{"compound": "transition state of the gas-phase oxidative addition Ir(C2H4)Cp + NH3 → IrH(C2H4)(NH2)Cp", "system": "reaction path with spin multiplicity 1", "method": "ωB97X-D3(BJ)", "length of the N-H bond being cleaved [Å]": 1.43, "Mayer bond order (MBO) of the N–H bond being broken": 0.27, "forming Ir–N bond length [Å]": 2.12, "Mayer bond order of the forming Ir-N bond": 0.64, "forming Ir–H bond length [Å]": 1.61, "Mayer bond order of the forming Ir-H bond": 0.64}
{"compound": "α-cristobalite SiO₂(101) slab with single (Q3) silanols at a coverage of 4.9 nm⁻²", "system": "O atom (in C9H17HfN2O3; bonded to 2 O) of the adsorbed product of the step O-Hf(C5H5)(NMe2)2* + O3 → O-Hf(NMe2)2(C5H5O3)* (earlier: HfCp(NMe2)3 binds at O-H and loses NMe2 as HNMe2), coverage 0.61 × 10¹⁴ cm⁻²", "method": "r²SCAN on r²SCAN+rVV10 geometries", "remark": "the product may have lower forms", "atoms-in-molecules (AIM) charge on O in the ground state [e]": -0.06}